DFT results

Calculations on monoclinic Bi1 P1 (No. 12) (under 0.5 GPa pressure) with HSE12s yield a computed VBM–CBM gap of 0.00 eV.

Calculations on orthorhombic In2 Pb1 Pd8 Sb4 Sn1 (No. 65) with HSEsol yield a computed VBM–CBM gap of 0.00 eV.

With hybrid DFT (HSE06), we obtain for tetragonal C1 Ga2 S1 (No. 122) (with the lattice vectors of Al2CS) a computed VBM–CBM gap of 2.47 eV.

Calculations on monoclinic Si4 Ta1 Ti1 (No. 13) with OFR2 yield a computed VBM–CBM gap of 0.00 eV.